Crystal & System & Theory & Remark & Activation barrier (from the adsorbed state) [eV] & Transition-state energy (relative to the separated reactants) [eV] & Reverse barrier [eV] & Overall barrier (largest rise from any state to a later one) [eV] \\
\hline
low-quartz SiO$_2$ (0001) surface capped with F at 9.7 atoms per nm² & etch step (*O)2SiF2 + H(g) → (*O)SiHF2 + *O• (H• breaking the Si-O back bond, from the Si side), in-plane cell area of 1.44 nm² & HSE06-D3(BJ)//r²SCAN+rVV10 & this method missed its lab check on barriers; a lower path may exist; semilocal DFT tends to lower or remove radicals' barriers & 2.48 & 2.46 & 0.52 & 2.48 \\